DFT results

| crystal | space group | system | method | result |
|---|---|---|---|---|
| NiAu₂Zn | Fm3̄m | - | DFT-PBEsol | density of states within about 0.2 eV of the Fermi level 0.459 states/eV per atom; mean Fermi velocity 7.623 10⁵ m/s; Drude plasma energy (mean over directions) 7.266 eV; resistivity times mean free path, ρλ (mean over directions) 7.584 10⁻¹⁶ Ω m² |
| ordered Sn₂.₅Si₀.₅Pb₂ | R3m | - | DFT-PBEsol | density of states within about 0.2 eV of the Fermi level 0.212 states/eV per atom |
| InB₄NSb₄ | R3m | - | DFT (LDA) | density of states within about 0.2 eV of the Fermi level 0.063 states/eV per atom |
| CuZr₂Sb₃ | P4̄m2 | - | rSCAN | density of states within about 0.2 eV of the Fermi level 0.495 states/eV per atom |
| TiAgAl₂ | P6̄m2 | - | DFT (LDA) | density of states within about 0.2 eV of the Fermi level 0.445 states/eV per atom; mean Fermi velocity 4.006 10⁵ m/s; shear modulus (Hill average) 66.29 GPa; Young's modulus (Hill average) 168.7 GPa; elastic constant C11 194.8 GPa; elastic constant C12 82.37 GPa |
| TiNbNi2Zn2 | P-3m1 | at 10 GPa | DFT-PBEsol | density of states within about 0.2 eV of the Fermi level 0.392 states/eV per atom |
| TiIrFeGe | I4̄m2 | - | DFT-r2SCAN | density of states within about 0.2 eV of the Fermi level 0.410 states/eV per atom; mean Fermi velocity 4.096 10⁵ m/s |
| TiTaNb₂N₄ | P4mm | cell parameters taken from HfTaNb₂N₄ | DFT-r2SCAN | density of states within about 0.2 eV of the Fermi level 0.458 states/eV per atom |